Simulation summary

Within HSE06, C13H13O5PW [P-1, #2] is found to have a calculated Eg (direct) of 3.74 eV, a calculated Eg^SOC of 3.69 eV and a calculated lowest direct energy gap with spin–orbit effects of 3.69 eV.